Simulation summary

We ran r2SCAN + T-matrix and Boltzmann transport on a silicon substitutional on indium (SiIn) in indium gallium zinc oxide (ZnInGaO4) in R3m (single-mode RTA at T = 300 K, ordered approximant, net defect charge +1 e, 1×10²⁶ defects/m³, e-ph scattering omitted) (remark: this method missed its lab check on dopants that give free carriers; the defect's scattering is probably a little low; the real, disordered material conducts heat much less well) and found that its phonon mean free path (MFP) at which cumulative κ reaches 50% of the total is 190 nm.